With r2SCAN meta-GGA, we obtain for YIr in P213 (no spin) a mass density of 11.21 g/cm³ and a cohesion energy of 6.20 eV/atom.
With GGA-PBEsol, we obtain for ScTiN2 in R-3m a mass density of 4.98 g/cm³ and an electronic density of states at the Fermi level N(E$_F$) of 0.32 per eV per atom.
With r2SCAN meta-GGA, we obtain for PaO(IO$_4$) in #19 a mass density of 7.52 g/cm³, an E$_{compound}$ − E$_{competing}$ phases of 22 meV atom⁻¹ and a cohesion energy of 5.14 eV/atom.
With r2SCAN meta-GGA, we obtain for PON in P1 a mass density of 2.96 g/cm³, an E$_{compound}$ − E$_{competing}$ phases of 24 meV atom⁻¹ and a cohesion energy of 4.93 eV/atom.
Calculations on MgInF$_3$ in #221 with r2SCAN meta-GGA yield a mass density of 4.82 g/cm³, an E$_{compound}$ − E$_{competing}$ phases of 95 meV atom⁻¹ and a cohesion energy of 4.30 eV/atom.
Calculations on K$_2$Mo$_2$O$_7$ in #14 with r2SCAN meta-GGA yield a mass density of 3.95 g/cm³, an E$_{compound}$ − E$_{competing}$ phases of 20 meV atom⁻¹ and a cohesion energy of 5.22 eV/atom.
With GGA-PBE, we obtain for In$_4$AsTe$_4$I in #25 a mass density of 5.15 g/cm³, an E$_{compound}$ − E$_{competing}$ phases of 48 meV atom⁻¹, a cohesion energy of 2.62 eV/atom and an electronic density of states at the Fermi level N(E$_F$) of 0.02 per eV per atom.
Calculations on AlBrCl in #12 with r2SCAN+rVV10 yield a mass density of 2.71 g/cm³, an E$_{compound}$ − E$_{competing}$ phases of 97 meV atom⁻¹ and a cohesion energy of 3.46 eV/atom.
Calculations on CsBiS$_2$ in #166 with r2SCAN+rVV10 yield a mass density of 5.60 g/cm³, an E$_{compound}$ − E$_{competing}$ phases of -27 meV atom⁻¹ and a cohesion energy of 3.30 eV/atom.
Calculations on LiPbGaF$_6$ in #163 with r2SCAN meta-GGA yield a mass density of 5.43 g/cm³, an E$_{compound}$ − E$_{competing}$ phases of -1 meV atom⁻¹ and a cohesion energy of 4.27 eV/atom.
With r2SCAN meta-GGA, we obtain for P$_5$S in #6 a mass density of 2.24 g/cm³ and a cohesion energy of 3.28 eV/atom.
Calculations on YRuSbO in #129 with r2SCAN meta-GGA yield a mass density of 7.42 g/cm³, an E$_{compound}$ − E$_{competing}$ phases of 105 meV atom⁻¹, a cohesion energy of 5.76 eV/atom and an electronic density of states at the Fermi level N(E$_F$) of 0.31 per eV per atom.
With r2SCAN+rVV10, we obtain for KPd$_2$H$_4$ in #139 a mass density of 4.02 g/cm³, an E$_{compound}$ − E$_{competing}$ phases of 190 meV atom⁻¹, a cohesion energy of 2.78 eV/atom and an electronic density of states at the Fermi level N(E$_F$) of 0.20 per eV per atom.
Calculations on NaInGeTe$_4$ in #82 with GGA-PBEsol yield a mass density of 5.01 g/cm³.
Calculations on RbVCl3F3 in R3m with r2SCAN+rVV10 yield a mass density of 2.82 g/cm³, an E$_{compound}$ − E$_{competing}$ phases of 53 meV atom⁻¹ and a cohesion energy of 3.85 eV/atom.
Calculations on SrHgTl2 in P4/mmm with r2SCAN meta-GGA yield a mass density of 9.85 g/cm³, an E$_{compound}$ − E$_{competing}$ phases of 50 meV atom⁻¹, a cohesion energy of 1.94 eV/atom and an electronic density of states at the Fermi level N(E$_F$) of 0.56 per eV per atom.
With r2SCAN meta-GGA, we obtain for AuZn$_2$ in #63 a mass density of 11.98 g/cm³, an E$_{compound}$ − E$_{competing}$ phases of 4 meV atom⁻¹, a cohesion energy of 2.31 eV/atom and an electronic density of states at the Fermi level N(E$_F$) of 0.24 per eV per atom.
With r2SCAN meta-GGA, we obtain for Ca$_2$GaGe in #38 a mass density of 3.64 g/cm³, an E$_{compound}$ − E$_{competing}$ phases of -7 meV atom⁻¹, a cohesion energy of 3.42 eV/atom and an electronic density of states at the Fermi level N(E$_F$) of 0.26 per eV per atom.
Calculations on NbP$_3$O$_{10}$ in #14 with r2SCAN meta-GGA yield a mass density of 2.75 g/cm³, an E$_{compound}$ − E$_{competing}$ phases of 22 meV atom⁻¹ and a cohesion energy of 5.61 eV/atom.
Calculations on Mg$_3$Ir$_2$H$_3$ in #156 with r2SCAN meta-GGA yield a mass density of 7.96 g/cm³, a cohesion energy of 3.59 eV/atom and an electronic density of states at the Fermi level N(E$_F$) of 0.367 per eV per atom.
Calculations on LiPd$_2$B in #160 with r2SCAN meta-GGA yield a mass density of 7.31 g/cm³, a cohesion energy of 4.15 eV/atom and an electronic density of states at the Fermi level N(E$_F$) of 0.438 per eV per atom.
With GGA-PBEsol, we obtain for β-SrCN$_2$ a mass density of 3.14 g/cm³.
With r2SCAN meta-GGA, we obtain for SrPd$_2$Ga in #166 a mass density of 6.99 g/cm³, a cohesion energy of 3.94 eV/atom and an electronic density of states at the Fermi level N(E$_F$) of 0.441 per eV per atom.
With r2SCAN meta-GGA, we obtain for RbBi$_2$F$_7$ in #63 a mass density of 5.92 g/cm³, an E$_{compound}$ − E$_{competing}$ phases of 41 meV atom⁻¹ and a cohesion energy of 3.83 eV/atom.
Experiment gives LiNbO3 (R3c) a density of 4.64 g/cm³ (298 K). With r2SCAN meta-GGA, we obtain for ilmenite-type LiNbO3 in R-3 a mass density of 4.41 g/cm³ and a cohesion energy of 6.07 eV/atom.
Calculations on LiCoNbS$_4$ in #156 with r2SCAN meta-GGA yield a mass density of 4.08 g/cm³, an E$_{compound}$ − E$_{competing}$ phases of 76 meV atom⁻¹, a cohesion energy of 4.50 eV/atom and an electronic density of states at the Fermi level N(E$_F$) of 0.54 per eV per atom.
With r2SCAN+rVV10, we obtain for GeCl$_2$ in #147 a mass density of 3.04 g/cm³, an E$_{compound}$ − E$_{competing}$ phases of 50 meV atom⁻¹ and a cohesion energy of 3.14 eV/atom.
Calculations on W$_2$Tc$_2$Al$_{11}$ in #2 with r2SCAN meta-GGA yield a mass density of 6.22 g/cm³, an E$_{compound}$ − E$_{competing}$ phases of 19 meV atom⁻¹, a cohesion energy of 4.87 eV/atom and an electronic density of states at the Fermi level N(E$_F$) of 0.13 per eV per atom.
Calculations on Sn$_6$SiF$_{16}$ in #15 with r2SCAN+rVV10 yield a mass density of 4.90 g/cm³, an E$_{compound}$ − E$_{competing}$ phases of -16 meV atom⁻¹ and a cohesion energy of 4.41 eV/atom.
Calculations on La$_2$Cu in #12 with r2SCAN meta-GGA yield a mass density of 6.49 g/cm³, a cohesion energy of 4.01 eV/atom and an electronic density of states at the Fermi level N(E$_F$) of 0.957 per eV per atom.
With r2SCAN meta-GGA, we obtain for LiSbP2Se6 in #4 a mass density of 4.19 g/cm³, an E$_{compound}$ − E$_{competing}$ phases of 49 meV atom⁻¹ and a cohesion energy of 2.97 eV/atom.
With GGA-PBEsol, we obtain for Li3B2 in I41/amd a mass density of 1.14 g/cm³ and an electronic density of states at the Fermi level N(E$_F$) of 0.37 per eV per atom.